compound & space group & system & functional & remark & result \\
\hline
Cu & Fm-3m & randomly placed Pd atoms on Cu sites, 25.0 per 100 lattice sites & LDA on PBEsol geometries & - & density of states at the Fermi level 0.33 states/(eV atom) \\
Ru(0001)-(1×1)-H with H in all fcc hollows & - & C atom (in C12H31MoN4, which has no bond to the surface; bonded to 3 H and N; C-N 1.45 Å) of reacted Mo(NtBu)2(NMe2)2 (turned into C12H31MoN4 (with H from the slab, with no bond to the surface)), coverage 0.63 per nm² & PBEsol ΔSCF on r2SCAN+rVV10 geometries & its lab check passed, but had no case like this; other products may be lower; a charge-transfer final state, so the main line may lie higher & core-level C 1s binding energy (from the Fermi level, calibrated to one measured line) 285.82 eV \\
isolated slab with 6 metal-atom layers built from bulk ferroelectric Pca21 Hf$_{0.5}$Zr$_{0.5}$O$_2$ in the (111) orientation & - & polar axis c, Hf and Zr in alternate planes, with 1 × (OH⁻ added on the positive face and H⁺ added on the negative face), doped with 1 Si for Hf per 45 Å² cell, dopants in the outermost cation layer at the polarization's negative face & r2SCAN on r2SCAN+rVV10 geometries & not checked against measurements; includes a lasting rearrangement of the host; sensitive to the arrangement of H & change on doping in the vacuum-level step (polarization's positive face minus polarization's negative face) -0.90 eV \\
H$_2$ on an aminated monoclinic HfO$_2$(001) slab with 3.8 bridging NH$_2$ and 3.8 bridging OH per nm² & - & coverage 0.95 per nm², intact & HSE06-D3//r2SCAN+rVV10 & not checked against measurements; the surface is metastable, as it has a lower form & adsorption energy (negative if bound) -0.14 eV \\
breaking in water of the tungsten–oxygen bond of WO$_2$(OH)-OWO$_2$OH, a cluster mimicking WO$_3$, by NH$_2$OH binding through its own oxygen & - & 3 further explicit waters, etchant at 1 mol/L, a path on which the metal first binds the new group & ωB97M-V/SMD//B3LYP-D4 & this method missed its lab check; the change with temperature is unreliable; the metal has fewer neighbors than in many solids, so may react far more easily than its film; the metal may hold too few waters; ωB97M-V's barriers on metals are below measured ones; forms with a further bridge, which can be much lower, were left out & Gibbs energy barrier at 80 °C (largest rise from the reactants or any minimum reached first) 42.6 kJ/mol; log10 of the Eyring rate per bond in s⁻¹ (80 °C, 1 mol/L of etchant) 6.6 \\
O-deficient, Na-doped monoclinic HfO$_2$ (P21/c), 6.25% of cation sites holding Na and 4.69% of O sites empty for charge neutrality & - & stress-free, one quasi-random Hf30Na2O61 cell & DFT (LDA) & not checked against measurements & energy relative to the polar Pca21 phase -36.4 meV per formula unit \\
ScBr$_3$ + Si$_2$Cl$_6$ → Sc(SiCl$_3$)Br$_2$ + SiBrCl$_3$ (silylation, gas phase) & - & - & PW6B95-D3(BJ)//ωB97X-D3(BJ) & not checked against measurements; an atom bridges the metal and another atom in the product & reaction enthalpy at 298 K 60.4 kJ/mol \\
fifth transition state in the aqueous cleavage of the Si-Si bond of SiF3-Si(SiH3)(GeH3)2 (a cluster model of SiGe) by HF2⁻ & - & 3 further explicit waters, etchant at 1 mol/L, associative path; at this point: 2 H transfers & ωB97M-V/SMD//B3LYP-D4 & - & intrinsic atomic orbital charge on the central Si 2.02 e; intrinsic atomic orbital charge on the leaving Si -0.37 e \\
Sn–O scission reaction between HF and a water-solvated tin silicate cluster (SnF$_3$-OSi(OH)$_3$) & - & 3 further explicit waters, etchant at 1 mol/L, a path on which the metal first binds the new group & B3LYP-D4/C-PCM & this method missed its lab check; the metal has fewer neighbors than in many solids, so may react far more easily than its film; the metal may hold too few waters; ωB97M-V's barriers on metals are below measured ones; forms with a further bridge, which can be much lower, were left out & Gibbs energy rise at 25 °C (between the two points that set ωB97M-V's barrier) 61.2 kJ/mol \\
ordered Mg$_{0.25}$Zn$_{0.75}$Se & P-43m & Na$_\text{Mg}$ defect, an ordered alloy & r2SCAN with HSE06 band edges & a further charge may be stable; this method missed its lab check & highest stable charge 0.00 e; lowest stable charge -1 e \\
Ga–As bond cleavage in Ga(OH)$_2$(H$_2$O)-AsH$_2$ (a cluster model of GaAs) by HF in aqueous solution & - & 2 further explicit waters, etchant at 1 mol/L, a path on which the metal first binds the new group & r2SCAN-D4/SMD//B3LYP-D4 & this method missed its lab check; the change with temperature is unreliable; the metal has fewer neighbors than in many solids, so may react far more easily than its film; the metal may hold too few waters; ωB97M-V's barriers on metals are below measured ones & log10 of the Eyring rate per bond in s⁻¹ (80 °C, 1 mol/L of etchant) 3.0 \\
vacant O site near the boundary between Al$_2$SiO$_5$ and GaN(0001) & - & 5.0 Å into the amorphous Al2SiO5 from interface 1, the Ga face, (0001), of GaN against Al2SiO5, total charge 0, reaction: the O vacancy + H2 → 2 H on its cations & hybrid DFT (HSE06) & one path at one site in one model; may include a change elsewhere in the stack; not checked against measurements & energy of the initial state relative to the neutral site alone and H2 in the gas 0.13 eV; energy of the transition state relative to the neutral site alone and H2 in the gas 1.94 eV; energy of the final state relative to the neutral site alone and H2 in the gas -0.48 eV \\
amorphous In-Zn mixed oxide with a molar In-to-Zn ratio of 5:1 & - & O atom (bonded to 4 In; 3.56 Å from the defect) at interstitial H (charge -1; as a hydroxyl; nearest metals Zn at 2.4 Å, In at 2.6 Å, In at 2.6 Å, In at 2.7 Å and In at 2.9 Å) & HSE06 on r2SCAN geometries & such values missed their lab check; a learned potential made the glass; metals trap two of the electrons, and in HSE06 such forms are almost never as stable as charge +1; includes a lasting rearrangement of the glass & quadrupole coupling C_Q of ¹⁷O -2.48 MHz \\
amorphous phase of InGaZnO$_4$ (3 K/ps quench) & - & Ga atom (with a share of the trapped electrons; neighbours O at 1.94, 1.98, 2.07 and 2.25 Å; nearest metal Zn at 2.53 Å; 1.91 Å from the defect) at an O vacancy holding one H (charge -1; as H on metal; the missing O was bonded to 1 In, 1 Ga and 2 Zn; nearest metals Zn at 1.3 Å, Ga at 1.9 Å, Zn at 1.9 Å, In at 2.6 Å and Ga at 3.2 Å) & DFT (r2SCAN) & such values missed their lab check; a learned potential made the glass; it may ionize in a larger cell; metals trap two of the electrons, and in HSE06 such forms are almost never as stable as charge +1 & quadrupole coupling C_Q of ⁷¹Ga -18.4 MHz; field-gradient asymmetry η 0.52 \\
regular Zr-O bond near the o-Hf$_{0.5}$Zr$_{0.5}$O$_2$(100)/a-SiO$_2$ interface & - & 0.6 Å into the orthorhombic Hf0.5Zr0.5O2 from interface 1, total charge 0, reaction: Zr-O + H2O → Zr-OH + H-O & DFT (r2SCAN) & one path at one site in one model; a route with other bond changes is lower; not checked against measurements & forward barrier 0.28 eV; reverse barrier 0.65 eV \\
CuAu-ordered Ga$_{0.5}$Al$_{0.5}$As & - & substitutional Br on the As site, ordered phase of the alloy & DD-RSH-CAM & a charge may not be stable & transition level above valence band (+2/+1) 1.51 eV; transition level below conduction band (+2/+1) 0.50 eV; transition level above valence band (+1/0) 1.51 eV; transition level below conduction band (+1/0) 0.50 eV; transition level above valence band (0/-2) 1.99 eV; transition level below conduction band (0/-2) 0.03 eV \\